According to PBEsol+D3(BJ), a lonsdaleite germanium(11-20) slab (H-capped slab of thickness 8.0 Å) has a valence band maximum below the vacuum level of 4.54 eV.
At the r2SCAN level, HfZr2CN2 in P-3m1 (remark: doubtful: it includes the strain energy of another functional's geometry) shows an E_form of -1.73 eV per atom.
At the r2SCAN level, a neutral Al vacancy defect (next to 8 Al, 1 Mo and 3 Ti) in monoclinic TiMoAl6 in C2/m (24-atom simulation cell) shows a mean radial shift ⟨Δr⟩ of the defect's first neighbours (negative if inward) of -0.038 Å and a largest displacement of a host atom of 0.160 Å.
Experimentally, AlN (P63mc) has an ionisation energy of 9.5 eV (air-exposed epitaxial film, unchanged after sputter and anneal, synchrotron ARUPS). According to r2SCAN, the (110) surface of AlN in F-43m (4.6 Å film) has a valence band maximum below the vacuum level of 5.37 eV.
According to r2SCAN+rVV10, the (100) surface of ThCoSi3 in I4mm (8.3 Å film) has an E_surf of 1.61 J/m^2.
According to LDA, Sb substituting for W in a sheet of WTe2 (1 in 12) has a theoretical widest DOS gap near the Fermi level EF of 0.220 eV and a theoretical ε(lowest unoccupied) − ε(highest occupied) of 0.000 eV.
According to PBE, a Mn dopant on a Fe site in rhombohedral ScBi2FeO6 in R3 (on 1 of 4 sublattice sites) has a theoretical widest DOS gap near the Fermi level EF of 0.432 eV and a theoretical ε(lowest unoccupied) − ε(highest occupied) of 0.251 eV.
At the revPBE level, a trigonal CaGaGeH(11-20) slab in P3m1 (10.4 Å thick layer) (remark: doubtful: it includes the strain energy of another functional's geometry) shows an E_surf of 0.60 J/m^2.